According to CCSD(T)//ωB97X-D3(BJ), the gas-phase reaction Zn(C2H5)2 + H2O2 → Zn(C2H5)(OOH) + C2H6 (remark: the same calculation in ωB97M-V missed its lab check on activation energies; its basis overbinds saddles with such heavy atoms, so the barrier is probably too low) has an enthalpic barrier at 298 K from infinitely separated reactants along the singlet reaction path of 45.0 kJ/mol. According to LC-ωPBE-D3(BJ)/SMD//B3LYP-D4, the aqueous cleavage of the Si-Si bond of SiH(SiH3)2-SiH3 (a cluster model of silicon) by HF2⁻ (6 further explicit waters, etchant at 1 mol/L, an alternative to the lowest path found, associative path) (remark: this method missed its lab check) has a Gibbs free energy barrier at 25 °C (largest rise from the reactants or any preceding minimum) of 143.8 kJ/mol. At the r2SCAN level, an O atom (bonded to 3 In and 1 Ga; 2.91 Å from the defect) at an O vacancy holding one H (charge +1; as H on metal; the missing O was bonded to 3 In and 1 Ga; nearest metals Ga at 1.8 Å, In at 2.2 Å, In at 2.3 Å, In at 2.8 Å and Ga at 3.4 Å) in amorphous In-Ga oxide (In:Ga = 3:1) (remark: such values missed their lab check; a learned potential made the glass) shows a ¹⁷O quadrupolar coupling constant C_Q of 1.59 MHz and an electric field gradient asymmetry parameter of 0.58. According to LAK ΔSCF on r2SCAN geometries, an O atom (of a hydroxyl; neighbours Ga at 2.04 Å (which has 5 O), In at 2.22 Å (6 O), In at 2.41 Å (6 O); H at 0.972 Å; 0.97 Å from the defect) at interstitial H (charge +1; as a hydroxyl; nearest metals Ga at 2.5 Å, In at 2.6 Å, In at 2.8 Å, In at 3.1 Å and In at 3.3 Å) in non-crystalline In–Ga–Zn oxide with [In]:[Ga]:[Zn] = 3:2:1 (remark: a learned potential made the glass; without the cell's charged background, about 0.2 eV higher per unit of positive charge) has an EB(O 1s) − ⟨EB(O 1s, defect-free film)⟩ of 1.95 eV. According to HISS, C on O's site with added F near the interface of amorphous HfO2 on amorphous InGaZnO4 (6.1 Å into the amorphous InGaZnO4 from interface 1) (remark: one site in one model; shallow levels aren't counted; includes a wider rearrangement of the stack) has a lowest-formation-energy charge state across the whole amorphous InGaZnO4 band gap of 5 e. According to PBEsol on HSE06 geometries, Mg on Ga's site next to interstitial H in zinc-blende GaAs (F-43m) (charge -1, spin 1/2, about Cs symmetry) (remark: this charge is never the stable one; not fully relaxed) has a total arsenic spin population of 0.39 electrons, a total gallium spin population of 0.41 electrons, a total hydrogen spin population of 0.17 electrons and a total magnesium spin population of 0.02 electrons. According to r2SCAN+rVV10, one Se atom on free-standing graphene with a six-atom hole (one ring) whose 6 rim atoms each carry one H (at the transition state for passing through) has a highest harmonic vibrational frequency of the guest (sheet fixed) of 237 cm^-1 and a 2nd largest harmonic wavenumber from the guest-only partial Hessian (sheet frozen) of 143 cm^-1. At the HSE06 ΔSCF on r2SCAN geometries level, an In atom (neighbours O at 2.06, 2.09, 2.20 and 2.28 Å; H at 1.78 Å; nearest metal Ga at 3.04 Å; 1.78 Å from the defect) at an O vacancy with one H 3.9 Å away (charge -1; as H on metal; the missing O was bonded to 1 In and 2 Ga; the metals nearest to the vacant site are In at 1.4 Å, Ga at 1.7 Å, Zn at 2.2 Å, Ga at 2.8 Å and Zn at 3.6 Å) in non-crystalline In–Ga–Zn oxide with [In]:[Ga]:[Zn] = 1:2:1 (remark: not checked against measurements; a learned potential made the glass; metals trap two of the electrons, and in HSE06 such forms are almost never as stable as charge +1; without the cell's charged background, about 0.2 eV higher per unit of positive charge) shows an EB(In 3d) − ⟨EB(In 3d, defect-free film)⟩ of 0.01 eV.